At the r2SCAN on HSE06 geometries level, the Cl-Zn pair (ClO–ZnGa) in β-gallia (charge +1, spin 1/2, on the Ga site with 4 O at a mean 1.84 Å and the O site with 3 Ga at a mean 1.91 Å, about C1 symmetry, nucleus: Ga with 4 O at 1.82 to 1.88 Å, 3.12 Å from the atom with the most spin) (remark: the isotropic part lacks core polarization; in a test radical the isotropic part was over 25% off the all-electron value) shows a Fermi contact term for ⁶⁹Ga of -37.2 MHz and a ⁶⁹Ga anisotropic hyperfine parameter b (A∥ = a + 2b) of 0.90 MHz.
According to DFT (r2SCAN), a single H trapped at an O vacancy in amorphous In–Si–O with an In:Si cation ratio of 14:1 (H bound to a pair of In atoms at distances of 1.84 and 2.08 Å, q = +1, no O closer to H than the one at 2.61 Å) (remark: a learned potential made the glass; this method's wavenumbers just missed their lab check) has a top harmonic frequency among the H vibrations of 1446 1/cm and a Bader charge on H of -0.47 e.
According to rev-vdW-DF2//r2SCAN+rVV10, a rearranged form of α-cristobalite SiO2(101) with NH2, after replacing 4.9 NH2 per nm² by F (1.63 nm² cell) (remark: a rebuilt layer, which a real surface needn't reach; the surface is metastable, as it has a lower form) has a surface-modification-induced change in vacuum level relative to the electrostatic potential at the slab center of 2.05 eV.
According to LAK on r2SCAN geometries, an O atom (bonded to 1 Ga and 3 Zn at 1.88 to 2.23 Å) in amorphous phase of In-Ga-Zn-O with 1:3:2 cation stoichiometry (non-defective cell, melt-quench realization 6) (remark: such values missed their lab check; a learned potential made the glass) has a ¹⁷O quadrupolar coupling constant C_Q of 3.50 MHz.
According to binary-encounter-Bethe (BEB) theory on Hartree-Fock orbitals with an ωB97M-V threshold, gaseous SbCl3(NHMe2) (name: trichloro(dimethylamine)antimony) (remark: not checked against measurements) has a Maxwellian-averaged ionization rate coefficient at an electron temperature of 2 eV of 4.6e-16 m³/s, a Maxwellian-averaged ionization rate coefficient at an electron temperature of 3 eV of 4e-15 m³/s, a Maxwellian-averaged ionization rate coefficient at an electron temperature of 5 eV of 2.7e-14 m³/s and a Maxwellian-averaged ionization rate coefficient at an electron temperature of 10 eV of 1.5e-13 m³/s.
According to rev-vdW-DF2, the band of the antisymmetric deformation of CH3 bonded to C (mixed with the scissor of CH2 bonded to C and N; 15 modes per cell) at the reacting site after the step Si-H* + Hf(NEt2)4 → Si-Hf(NEt2)3* + HNEt2 on Si(100)-(2×1), with one H on each dimer atom (1.2 nm² cell) (remark: not checked against measurements; the product may have lower forms) has a per-cell infrared absorption intensity for light polarized normal to the surface of 19 km/mol.
According to DFT (r2SCAN), an In atom (neighbours O at 2.05, 2.07, 2.25, 2.33, 2.42 and 2.45 Å; nearest metal Ga at 3.09 Å; 3.94 Å from the defect) at an O vacancy (charge +1; the missing O was bonded to 2 In and 1 Ga; nearest metals Ga at 1.8 Å, In at 2.1 Å, In at 2.3 Å, In at 3.2 Å and Ga at 3.3 Å) in a-In-Ga-O (cation ratio In:Ga = 2:1) (remark: a learned potential made the glass; the structure isn't a minimum in HSE06; it may ionize in a larger cell; this form is never the stable one in HSE06) has a Ns↑ − Ns↓ in the atom's PAW sphere of 0.005 electrons, a p-electron spin moment of the atom within its PAW sphere of 0.000 electrons and a d component of the site-projected spin magnetisation (PAW sphere) of 0.001 electrons.
At the hybrid DFT (HSE06) level, Be on Ga's site next to a vacancy of As in zinc-blende GaAs (F-43m) (charge +1, spin 1/2, about Cs symmetry, nucleus: As with 4 Ga at 2.45 to 2.47 Å, 2.45 Å from the atom with the most spin) (remark: this charge is never the stable one; the isotropic part lacks core polarization; in a test radical the isotropic part was over 25% off the all-electron value) shows an isotropic part of the ⁷⁵As hyperfine interaction of 44.7 MHz and a ⁷⁵As dipolar hyperfine coupling A_dip (A∥ = A_iso + 2A_dip) of 15.5 MHz.